DFT results

* Si42C10O64 model of amorphous silicon oxycarbide containing 9 at.% carbon and no hydrogen, one Kr atom, closest guest–host pair Kr···O at 2.90 Å, in one cell's bottleneck, bounded by a ring of 12 Si, 1 C and 11 O and centred 2.78 Å from the nearest atom of the glass without the guest: transition-state theory on r2SCAN+rVV10 (remark: not checked against measurements; the glass is a bond-switching model; uncertain by an order of magnitude or more; a real film may be far more permeable) log₁₀[P/(mol m⁻¹ s⁻¹ Pa⁻¹)] (that cell, dilute gas, 200 °C) -15.0, log₁₀[P/(mol m⁻¹ s⁻¹ Pa⁻¹)] (that cell, dilute gas, 400 °C) -14.6, log₁₀[P/(mol m⁻¹ s⁻¹ Pa⁻¹)] (that cell, dilute gas, 900 °C) -14.3
* elemental silicon, Sn–vacancy pair, charge 0, spin 1, about D3d symmetry, nucleus: Si with 4 Si at 2.35 to 2.36 Å, 3.89 Å from the atom with the most spin, mean of 12 alike: DD-PBE0 on HSE06 geometries (remark: the ground state is unsure; the isotropic part lacks core polarization) isotropic part of the ²⁹Si hyperfine tensor -3.50 MHz, anisotropic part b of the silicon-29 hyperfine interaction (where A∥ = a + 2b) -1.40 MHz
* β-gallium sesquioxide (C2/m, #12), Te incorporated on the O sublattice, O site with 3 Ga ligands, mean bond length 1.91 Å, net spin moment 1 μB when the charge is +1 and 0 μB when it is 0: HISS (remark: one charge is never the lowest (negative U); such barriers missed their lab check, and real ones can be far lower) height of the crossing point above the initial-state minimum in the configuration coordinate diagram, electron capture at q = +1 0.61 eV, electron capture barrier from Marcus theory (initial charge state +1) 0.66 eV
* SiHCl2(ads) → SiCl2(ads) + H(ads) on hexagonal MoSi2(10-11) (Si termination): harmonic transition-state theory on RPBE//rev-vdW-DF2 (remark: the saddle is mainly another motion than the bond's breaking) log10 of the forward rate constant in s⁻¹ at 200 °C 12.2, log10 of the forward rate constant in s⁻¹ at 300 °C 12.2, log10 of the forward rate constant in s⁻¹ at 400 °C 12.2, lg(k_rev/s⁻¹) at 300 °C, site-normalised, unit coverages 6.2
* non-crystalline HfO2 with 6.7 surface OH groups per square nanometer, HfCl4 adsorbed on a full inhibitor layer of CF3COOH (bound by CF3COOH + OH* → C2O2F3* + H2O; 4.2 per nm²), less one molecule per cell,, 1.19 nm² supercell: ωB97M-V//r2SCAN+rVV10 (remark: not checked against measurements; one patch of a glass that a learned potential made) adsorption energy of the intact molecule, negative when bound -0.88 eV
* isolated neutral Mn–La diatomic system, lowest electronic state found, unrestricted calculation: scalar-relativistic MP2 (remark: unlike r2SCAN's) number of excess majority-spin electrons at a distance of 0.4 Å 2, number of excess majority-spin electrons at a distance of 0.45 Å 2, number of excess majority-spin electrons at a distance of 1.6 Å 0.00
* bixbyite diindium trioxide, Ti interstitial: DD-RSH-CAM (remark: a lower state may be missing; less sure for a partly filled d or f shell; the host's gap may be too wide; this method missed its lab check) (4+/3+) CTL above the VBM 2.72 eV, (4+/3+) CTL below the CBM 0.96 eV
* atomistic model 2 of SiO2 on the (001) surface of silicon, O vacancy (charge 0; 3.9 Å into the amorphous SiO2 from the interface; nearest its centre are Si at 1.3 Å, Si at 1.3 Å and O at 2.2 Å) in a stack: PBEsol on HSE06 geometries (remark: atoms' shifts narrowly missed their lab check; one small model of the interface) defect-induced initial-state Si 2p binding-energy shift averaged over 2 atoms 1.3 Å from the defect center -0.01 eV, initial-state O 1s BE with the defect minus that without it, for one atom 2.2 Å from the defect center 0.11 eV, initial-state O 1s BE with the defect minus that without it, for one atom 2.3 Å from the defect center 0.14 eV, defect-induced initial-state O 1s binding-energy shift averaged over 4 atoms 2.5 Å from the defect center 0.05 eV, initial-state O 1s BE with the defect minus that without it, for one atom 3.5 Å from the defect center -0.02 eV, initial-state Si 2p BE with the defect minus that without it, for one atom 3.5 Å from the defect center 0.09 eV